Ga3AsSe3 in Cm by r2SCAN+SOC (remark: The undoped crystal's own electrons and holes change the coefficient by 10 μV/K or more up to 10¹⁸ per cm³ at 900 K, and the second set's often at heavier doping and lower temperature too. Those values hang on the gap, and on giving electrons and holes the same relaxation time. r2SCAN usually makes a gap too narrow. HSE06 gives these bands a gap of 1.31 eV) → intrinsic Seebeck coefficient along the direction of highest electrical conductivity at 600 K -220 μV/K, intrinsic Seebeck coefficient along the direction of highest electrical conductivity at 900 K -144 μV/K, Seebeck coeff. (intrinsic, 2nd most conductive direction, 600 K) -675 μV/K, Seebeck coeff. (intrinsic, 2nd most conductive direction, 900 K) -497 μV/K, intrinsic S at T = 600 K along the principal axis with the smallest σ -617 μV/K, intrinsic S at T = 900 K along the principal axis with the smallest σ -440 μV/K
Hf3Pd4As4 in Pm by r2SCAN+SOC (remark: The undoped crystal's own electrons and holes change the coefficient by 10 μV/K or more up to 10²⁰ per cm³ at 300 K, up to 10²⁰ at 600 K and up to 10²¹ at 900 K, and the second set's often at heavier doping and lower temperature too. Those values, of which some even have their sign reversed, hang on the overlap, and on giving electrons and holes the same relaxation time. r2SCAN can close a real gap. HSE06 gives these bands no gap) → intrinsic Seebeck coefficient along the direction of highest electrical conductivity at 300 K -26 μV/K, intrinsic Seebeck coefficient along the direction of highest electrical conductivity at 600 K -5 μV/K, intrinsic Seebeck coefficient along the direction of highest electrical conductivity at 900 K 12 μV/K, Seebeck coeff. (intrinsic, 2nd most conductive direction, 300 K) 2 μV/K, Seebeck coeff. (intrinsic, 2nd most conductive direction, 600 K) 8 μV/K, Seebeck coeff. (intrinsic, 2nd most conductive direction, 900 K) 2 μV/K
SrAu2SnS4 in I222 by HSE06+SOC → Seebeck coefficient along a at zero doping and T = 900 K -524 μV/K, undoped thermopower at 900 K with ∇T along b -124 μV/K, Seebeck coefficient along c at zero doping and T = 900 K 320 μV/K
tetragonal GaBe2CuTe4 in I-42m, #121 by HSE06+SOC → thermopower S (undoped, T = 900 K) -19 μV/K
rhombohedral Be17Zr2 in R-3m, #166 by r2SCAN+SOC (remark: The undoped crystal's own electrons and holes change the coefficient by 10 μV/K or more up to 10²¹ per cm³ at 300 K, up to 10²¹ at 600 K and up to 10²¹ at 900 K, and the second set's often at heavier doping and lower temperature too. Those values hang on the overlap, and on giving electrons and holes the same relaxation time) → Seebeck coefficient along a at zero doping and T = 300 K 5 μV/K, Seebeck coefficient along a at zero doping and T = 600 K 8 μV/K, Seebeck coefficient along a at zero doping and T = 900 K 11 μV/K, Seebeck coefficient along c at zero doping and T = 300 K -3 μV/K, Seebeck coefficient along c at zero doping and T = 600 K -5 μV/K, Seebeck coefficient along c at zero doping and T = 900 K -5 μV/K
orthorhombic ZnCd2MgO4 in Imma, #74 by r2SCAN+SOC (remark: The undoped crystal's own electrons and holes change the coefficient by 10 μV/K or more up to 10¹⁸ per cm³ at 900 K, and the second set's often at heavier doping and lower temperature too. Those values hang on the gap, and on giving electrons and holes the same relaxation time. r2SCAN usually makes a gap too narrow. HSE06 gives these bands a gap of 1.92 eV) → Seebeck coefficient along a at zero doping and T = 600 K -489 μV/K, Seebeck coefficient along a at zero doping and T = 900 K -299 μV/K, undoped thermopower at 600 K with ∇T along b -545 μV/K, undoped thermopower at 900 K with ∇T along b -328 μV/K, Seebeck coefficient along c at zero doping and T = 600 K -415 μV/K, Seebeck coefficient along c at zero doping and T = 900 K -273 μV/K
CaIr2B2 in Fddd by HSE06+SOC → thermopower S (undoped, T = 300 K) 6 μV/K, thermopower S (undoped, T = 600 K) 13 μV/K, thermopower S (undoped, T = 900 K) 21 μV/K
orthorhombic ZrInCuS3 in Cmcm, #63 by HSE06+SOC → thermopower S (undoped, T = 600 K) 170 μV/K, thermopower S (undoped, T = 900 K) 109 μV/K
tetragonal In4GeS3 in I4/mmm, #139 by r2SCAN+SOC (remark: The undoped crystal's own electrons and holes change the coefficient by 10 μV/K or more up to 10²¹ per cm³ at 300 K, up to 10²¹ at 600 K and up to 10²¹ at 900 K, and the second set's often at heavier doping and lower temperature too. Those values, of which some even have their sign reversed, hang on the overlap, and on giving electrons and holes the same relaxation time. r2SCAN can close a real gap. HSE06 gives these bands no gap) → thermopower S (undoped, T = 300 K) -3 μV/K, thermopower S (undoped, T = 600 K) -5 μV/K, thermopower S (undoped, T = 900 K) -8 μV/K
monoclinic ThCu2K2S4 in C2/m, #12 by r2SCAN+SOC (remark: The undoped crystal's own electrons and holes change the coefficient by 10 μV/K or more up to 10¹⁸ per cm³ at 900 K, and the second set's often at heavier doping and lower temperature too. Those values hang on the gap, and on giving electrons and holes the same relaxation time. r2SCAN usually makes a gap too narrow. HSE06 gives these bands a gap of 1.95 eV) → intrinsic Seebeck coefficient along the direction of highest electrical conductivity at 600 K 207 μV/K, intrinsic Seebeck coefficient along the direction of highest electrical conductivity at 900 K 122 μV/K, Seebeck coeff. (intrinsic, 2nd most conductive direction, 600 K) -1175 μV/K, Seebeck coeff. (intrinsic, 2nd most conductive direction, 900 K) -832 μV/K, intrinsic S at T = 600 K along the principal axis with the smallest σ 781 μV/K, intrinsic S at T = 900 K along the principal axis with the smallest σ 585 μV/K
delafossite RhCuO2 by r2SCAN+SOC (remark: The undoped crystal's own electrons and holes change the coefficient by 10 μV/K or more up to 10¹⁹ per cm³ at 900 K, and the second set's often at heavier doping and lower temperature too. Those values, of which some even have their sign reversed, hang on the gap, and on giving electrons and holes the same relaxation time. r2SCAN usually makes a gap too narrow. HSE06 gives these bands a gap of 2.26 eV) → thermopower S (undoped, T = 600 K) -548 μV/K, thermopower S (undoped, T = 900 K) -390 μV/K
tetragonal Ca2Sr2As2O in I4/mmm, #139 by r2SCAN+SOC → thermopower S (undoped, T = 900 K) -337 μV/K
Na3As in P63/mmc by HSE06+SOC → Seebeck coefficient along a at zero doping and T = 600 K -452 μV/K, Seebeck coefficient along a at zero doping and T = 900 K -291 μV/K, Seebeck coefficient along c at zero doping and T = 600 K -548 μV/K, Seebeck coefficient along c at zero doping and T = 900 K -368 μV/K
trigonal AlGeTe3 in P-31m, #162 by r2SCAN+SOC (remark: The undoped crystal's own electrons and holes change the coefficient by 10 μV/K or more up to 10¹⁸ per cm³ at 900 K, and the second set's often at heavier doping and lower temperature too. Those values hang on the gap, and on giving electrons and holes the same relaxation time. r2SCAN usually makes a gap too narrow. HSE06 gives these bands a gap of 1.39 eV) → Seebeck coefficient along a at zero doping and T = 600 K -2 μV/K, Seebeck coefficient along a at zero doping and T = 900 K -162 μV/K, Seebeck coefficient along c at zero doping and T = 600 K -511 μV/K, Seebeck coefficient along c at zero doping and T = 900 K -155 μV/K
hexagonal Zn2CuCa2P3 in P6_3/mmc, #194 by r2SCAN+SOC (remark: The undoped crystal's own electrons and holes change the coefficient by 10 μV/K or more up to 10¹⁹ per cm³ at 600 K and up to 10¹⁹ at 900 K, and the second set's often at heavier doping and lower temperature too. Those values hang on the gap, and on giving electrons and holes the same relaxation time. r2SCAN usually makes a gap too narrow. HSE06 gives these bands a gap of 0.88 eV) → Seebeck coefficient along a at zero doping and T = 300 K 347 μV/K, Seebeck coefficient along a at zero doping and T = 600 K 152 μV/K, Seebeck coefficient along a at zero doping and T = 900 K 97 μV/K
hexagonal NiZr2As2 in P6_3/mmc, #194 by HSE06+SOC → Seebeck coefficient along a at zero doping and T = 300 K -11 μV/K, Seebeck coefficient along a at zero doping and T = 600 K -21 μV/K, Seebeck coefficient along a at zero doping and T = 900 K -26 μV/K, Seebeck coefficient along c at zero doping and T = 300 K -17 μV/K, Seebeck coefficient along c at zero doping and T = 600 K -33 μV/K, Seebeck coefficient along c at zero doping and T = 900 K -45 μV/K